First-principles data

r2SCAN gives a tetragonal VPt7(100) slab [I4/mmm] (t_film = 5.8 Å) a work function of 5.45 eV.
PBEsol gives a (101)-oriented film of Sr6Sb3O2 (~15 Å thick, indexed on the ordered crystal's axes, outermost O replaced by C) a work function of 3.39 eV.
N12 predicts that an atomically thin sheet of ScGeTe3 has a work function of 5.00 eV.
HSEsol gives an atomically thin sheet of rhombohedral Hf2TaSe6 [R-3] (thickness of 3 layers) a work function of 5.02 eV.
PBEsol predicts that a monoclinic InSn3Bi(010) slab [P2_1/m] (t_film = 8.0 Å) (remark: doubtful: the cells may differ in a second way, such as a distortion that only some of them made, so their differences needn't come from the stated change) has a work function of 4.13 eV.
r2SCAN gives a (110)-oriented film of La3Zn2Al (~13 Å thick) a work function of 2.96 eV.
r²SCAN+D3(BJ) gives a simple cubic polonium(311) slab (t_film = 7.0 Å) a work function of 4.76 eV.
PBEsol predicts that a monoclinic RuBiSb(110) slab [P2_1/c] (t_film = 8.7 Å) has a work function of 4.35 eV.